Simulation summary

HSE06 predicts that PbSnTe2 in P-1, #2 has a theoretical largest Eg near the Fermi energy of 0.801 eV and a theoretical E_gap (HOMO-LUMO) of 0.801 eV.

WC gives Sr2HfZrO6 in I4/m a theoretical band-gap energy of 3.79 eV.

LDA gives ordered Si0.25Ge0.75O2 in Immm, #71 an atomic volume of 8.8 Å^3/atom.

PBEsol gives MnFePtGa in F-43m a magnetic moment of 1.25 μ_B/atom.